DFT results

reaction Al(CH3)(Cp)* → Al(Cp)* + CH3* on Al/Cu-terminated η2-CuAl(001) (axes b < c < a) by harmonic transition-state theory on rev-vdW-DF2 (remark: this method missed its lab check on barriers) => log10 of the forward rate constant in s⁻¹ at 200 °C 9.3, log10 of the forward rate constant in s⁻¹ at 300 °C 10.1, log10 of the forward rate constant in s⁻¹ at 400 °C 10.7, log10 of the reverse reaction rate per site in s⁻¹ at unit coverages and 300 °C 8.7
the reaction Ni(cyclo[CCHCHCHCH])* → Ni* + cyclo[CCHCHCHCH]* on Ni(111) by harmonic transition-state theory on rev-vdW-DF2 (remark: this method missed its lab check on barriers; an adsorbate's ring lies on the surface, and has nearly left its metal; the saddle has no imaginary mode on a rigid slab) => log10 of the forward rate constant in s⁻¹ at 200 °C 4.2, log10 of the forward rate constant in s⁻¹ at 300 °C 5.7, log10 of the forward rate constant in s⁻¹ at 400 °C 6.7
reaction ZrCp2Cl2* + Al(C2H5)3* → Al(C2H5)3Cl* + ZrCp2Cl* on Al-terminated D023-ZrAl3(110) by harmonic transition-state theory on optB88-vdW//rev-vdW-DF2 (remark: the same calculation in rev-vdW-DF2 missed its lab check on barriers) => base-10 logarithm of the per-site forward rate constant in s⁻¹ at 200 °C and unit coverages 8.9, base-10 logarithm of the per-site forward rate constant in s⁻¹ at 300 °C and unit coverages 9.7, base-10 logarithm of the per-site forward rate constant in s⁻¹ at 400 °C and unit coverages 10.3, log10 of the reverse reaction rate per site in s⁻¹ at unit coverages and 300 °C 7.2
dissociation step *Rh(PF₃)₂ → *Rh(PF₃) + *PF₃ on the (100) facet of Rh by harmonic transition-state theory on rev-vdW-DF2 (remark: this method missed its lab check on barriers; a ligand is bound by another atom than usual; an earlier saddle may be higher) => log10 of the forward rate constant in s⁻¹ at 200 °C 11.4, log10 of the forward rate constant in s⁻¹ at 300 °C 11.6, log10 of the forward rate constant in s⁻¹ at 400 °C 11.7, log10 of the reverse reaction rate per site in s⁻¹ at unit coverages and 300 °C 10.5